Calculated properties

NdCu2Ge2 (I4/mmm) by DFT-HSE06 → density of states within about 0.2 eV of the Fermi level 0.185 states/eV per atom, spin polarisation near the Fermi level -2.83 %, largest spin moment on one atom 3.043 μB
Sc2S (P-3m1), +3.6% uniaxial strain along [1-100], other dimensions held by DFT-PBEsol → density of states within about 0.2 eV of the Fermi level 1.012 states/eV per atom, mean Fermi velocity 2.190 10⁵ m/s, energy relative to the unstrained cell 11.54 meV/atom, uniaxial stress, positive in tension 4.776 GPa
CoNiCu (No. 107) by DFT-HSE06 → density of states within about 0.2 eV of the Fermi level 0.325 states/eV per atom, spin polarisation near the Fermi level -35.92 %, largest spin moment on one atom 2.247 μB
Ag2Cu (No. 194), on the lattice of Pt2Cu by DFT-PBEsol → density of states within about 0.2 eV of the Fermi level 0.263 states/eV per atom, Drude plasma energy (mean over directions) 8.929 eV, Drude plasma energy (in the basal plane) 8.981 eV, Drude plasma energy (along c) 8.824 eV, resistivity times mean free path, ρλ (mean over directions) 7.907 10⁻¹⁶ Ω m², resistivity times mean free path, ρλ (in the basal plane) 7.726 10⁻¹⁶ Ω m²
La2GaSn (No. 38) by r²SCAN+D3(BJ) → density of states within about 0.2 eV of the Fermi level 0.935 states/eV per atom, mean Fermi velocity 2.489 10⁵ m/s
AgLaCoAl2 (No. 123) by DFT-PBEsol → density of states within about 0.2 eV of the Fermi level 0.588 states/eV per atom, shear modulus (Hill average) 36.64 GPa, Young's modulus (Hill average) 96.80 GPa, elastic constant C11 225.6 GPa, elastic constant C12 26.86 GPa, elastic constant C13 24.09 GPa
VFe (No. 11) by r²SCAN+SOC (remark: not the ground state; doubtful) → density of states within about 0.2 eV of the Fermi level 0.807 states/eV per atom, largest spin moment on one atom 2.383 μB, largest orbital moment on one atom, in size 0.042 μB [measured: VFe (Pm-3m): ordered moment 0.91 μB (for Fe, ordered alloy, average Fe moment)]
Ga3AsBi2 (No. 119), on the lattice of Ga3AsSb2 by PBEsol+D3(BJ) → density of states within about 0.2 eV of the Fermi level 0.055 states/eV per atom
A15 Cr3Ge, -1.5% biaxial strain in the (111) plane by SCAN → density of states within about 0.2 eV of the Fermi level 0.727 states/eV per atom
AgBTe2 (No. 12) by HISS → density of states within about 0.2 eV of the Fermi level 0.235 states/eV per atom
Si3CSn2 (No. 44) by DFT-r2SCAN → density of states within about 0.2 eV of the Fermi level 0.117 states/eV per atom
AgSn5 (No. 65) by DFT-PBEsol → density of states within about 0.2 eV of the Fermi level 0.502 states/eV per atom, shear modulus (Hill average) 6.76 GPa, Young's modulus (Hill average) 19.53 GPa, Poisson's ratio (Hill average) 0.444, longitudinal speed of sound in a polycrystal 2.927 km/s, transverse speed of sound in a polycrystal 0.928 km/s